First-principles data

| crystal | symmetry | system | functional | remark | result |
|---|---|---|---|---|---|
| NbAl3 | I4/mmm | D022 structure, in biaxial tension in (001), equal strains in the plane, free along its normal | RPBE | - | in-plane Cauchy stress (σ<sub>1</sub> + σ<sub>2</sub>)/2 under 0.8% biaxial strain 2.40 GPa; in-plane Cauchy stress (σ<sub>1</sub> + σ<sub>2</sub>)/2 under 2% biaxial strain 5.67 GPa; in-plane Cauchy stress (σ<sub>1</sub> + σ<sub>2</sub>)/2 under 4% biaxial strain 10.2 GPa; in-plane Cauchy stress (σ<sub>1</sub> + σ<sub>2</sub>)/2 under 6% biaxial strain 13.9 GPa; in-plane Cauchy stress (σ<sub>1</sub> + σ<sub>2</sub>)/2 under 8% biaxial strain 16.7 GPa; in-plane Cauchy stress (σ<sub>1</sub> + σ<sub>2</sub>)/2 under 10% biaxial strain 18.8 GPa |
| titanium aluminide (TiAl) | P4/mmm, no. 123 | L10 structure, in biaxial tension in (110), equal strains in the plane, free along its normal | RPBE | past the first instability in r2SCAN | in-plane Cauchy stress (σ<sub>1</sub> + σ<sub>2</sub>)/2 under 6% biaxial strain 10.5 GPa; in-plane Cauchy stress (σ<sub>1</sub> + σ<sub>2</sub>)/2 under 8% biaxial strain 13.1 GPa; in-plane Cauchy stress (σ<sub>1</sub> + σ<sub>2</sub>)/2 under 10% biaxial strain 15.2 GPa; in-plane Cauchy stress (σ<sub>1</sub> + σ<sub>2</sub>)/2 under 12% biaxial strain 16.8 GPa; in-plane Cauchy stress (σ<sub>1</sub> + σ<sub>2</sub>)/2 under 14% biaxial strain 18.1 GPa; in-plane Cauchy stress (σ<sub>1</sub> + σ<sub>2</sub>)/2 under 16% biaxial strain 18.9 GPa |